First-principles data

Compound  System  Method  Remark  Distance of the departing oxygen atom from the attacked lanthanum atom [angstrom]  d(La–N) between the attacked atom and the N from the molecule [angstrom]  N–H distance (N from the molecule, H the transferred atom) [angstrom]  Distance between the leaving-group oxygen and the transferring hydrogen [angstrom]
LaAlO$_3$ with an amorphous structure  reaction La-O + NH3 → La-NH2 + H-O of one molecule with one La-O bond, at one 2.59 Å bond picked as typical, with the attacked La bonded to 7 O, and the leaving O to 1 Al and 3 La at angles of 92°, 99° and 102° to the bond, with the molecule beside it, before it reacts  r2SCAN+rVV10  a learned potential made the glass; other bonds change too  2.60  2.62  1.03  4.33